First-principles data

ScBi2FeO6 (R3); optB88-vdW (remark: not the ground state); largest spin moment on one atom: 3.927 μB
Eu4Al2Si3 (P63/mmc); PBE+U; largest spin moment on one atom: 6.820 μB